First-principles data

With r²SCAN+rVV10, we obtain for Ru(10-10) with adsorbed CO and no other surface species or termination layer (molecularly adsorbed at 1.09 per nm²) a shortest bond from adsorbate C to surface Ru of 1.87 Å and a largest change in C-O bond length on adsorption of 0.027 Å.